Calculated properties

compound, symmetry, theory, result
BiHfTe, R-3m, r²SCAN+rVV10, Bi 6s electron count per atom (filled states) 1.8; mean energy of the filled bismuth 6s states measured from the Fermi level -10.56 eV; Bi 6p electron count per atom (filled states) 3.3; mean energy of the filled bismuth 6p states measured from the Fermi level -2.21 eV; Hf 5d electron count per atom (filled states) 3.0; Te 5s electron count per atom (filled states) 1.8
Cu6OF11, P1, r2SCAN meta-GGA, m(O) 0.30 μ_B
Na2CoTeO6, Cc, r²SCAN+U shifted to the HSE06 gap, long-wavelength refractive index 2.06; high-frequency relative permittivity 4.23; refractive index n (λ = 589 nm) 2.16; long-wavelength refractive-index anisotropy 0.200; Δn at 589 nm 0.257; Abbe number 12
Sr2LaGa4, Immm, r2SCAN meta-GGA, EFG tensor eigenvalue Vzz for Sr 0.53 ×10²¹ V/m²; EFG asymmetry parameter η at the Sr site 0.85; absolute value of the nuclear quadrupole coupling constant of strontium 3.92 MHz; Sr NQR frequency ν_NQR (highest line) 0.614 MHz; EFG tensor eigenvalue Vzz for La -2.34 ×10²¹ V/m²; EFG asymmetry parameter η at the La site 0.11
KPt5, P6/mmm, r2SCAN meta-GGA, interband part of Im ε(ω) at a photon energy of 0.5 eV 93; interband part of Im ε(ω) at a photon energy of 0.75 eV 64; interband part of Im ε(ω) at a photon energy of 1 eV 51; interband part of Im ε(ω) at a photon energy of 1.25 eV 41; interband part of Im ε(ω) at a photon energy of 1.5 eV 29; interband part of Im ε(ω) at a photon energy of 2 eV 19
C5H13NO7, P21, r²SCAN + SOC, valence-band spin-splitting energy 2 meV; energy separation of the spin-split conduction bands 0.00 meV
RhZn2In, I-4m2, r2SCAN meta-GGA, mean imaginary dielectric constant ε₂ due to interband transitions at wavelengths of 800 to 2500 nm 15
L12 TiPt3, Pm-3m, r2SCAN meta-GGA, mean net atomic charge of Ti from Bader analysis 1.70 e; mean net atomic charge of Pt from Bader analysis -0.57 e
TiSnSe, P4/nmm, r2SCAN meta-GGA, mean net atomic charge of Ti from Bader analysis 1.45 e; mean net atomic charge of Sn from Bader analysis -0.39 e; mean net atomic charge of Se from Bader analysis -1.06 e
Y2Ni15Ru2, R-3m, r2SCAN meta-GGA, mean atomic volume 13 Å^3/atom
Sr2Ta2O7, C2/m, r2SCAN meta-GGA, calculated slope of the minimum direct gap vs. ln(V/V0) -1.44 eV; inverse volume compressibility 87.8 GPa
Tl4Ru2OCl10, I4/mmm, r²SCAN+rVV10, mean net atomic charge of Tl from Bader analysis 0.78 e; mean net atomic charge of Ru from Bader analysis 1.51 e; mean net atomic charge of O from Bader analysis -0.81 e; mean net atomic charge of Cl from Bader analysis -0.53 e